DFT-LDA run on SnAsS3 (R-3) (remark: doubtful: it includes the strain energy of another functional's geometry) finished: ΔHf = -0.27 eV per atom
r²SCAN run on CuScSnSe4 (Imma) finished: ΔHf = -0.93 eV per atom
AM05 run on GePt2SiTa2 (Pm, No. 6) (remark: doubtful: it includes the strain energy of another functional's geometry) finished: ΔHf = -0.49 eV per atom
r2SCAN+D3(BJ) run on SSe3Sn3Te2 (P3m1, No. 156) finished: ΔHf = -0.32 eV per atom
r2SCAN+SOC run on Hg4PbTe5 (R-3m, No. 166) (remark: doubtful: it includes the strain energy of another functional's geometry) finished: ΔHf = -0.13 eV per atom
TM run on ordered HfTe1.25S0.75 (Cm, No. 8) (remark: doubtful: it includes the strain energy of another functional's geometry) finished: ΔHf = -1.14 eV per atom
r2SCAN+D3(BJ) run on C12H8AgN5Te3 (C2, No. 5) finished: ΔHf = 0.16 eV per atom
GGA-PBEsol run on CeCu2Ge2La (P-6m2, No. 187) finished: ΔHf = -0.62 eV per atom
AM05 run on Ag2Au2Pt (Cm, No. 8) (remark: doubtful: it includes the strain energy of another functional's geometry) finished: ΔHf = 0.01 eV per atom
PET-MAD-S 1.6+D3(BJ) (machine-learned potential) run on C5H3Cl2N (Fmm2, No. 42) finished: ΔHf = -0.09 eV per atom
r²SCAN run on Cd5NiO6 (P31m, No. 157) finished: ΔHf = -1.11 eV per atom
MACE-MPA-0 (machine-learned potential) run on AgV (P21/m, No. 11) (remark: doubtful) finished: ΔHf = 0.22 eV per atom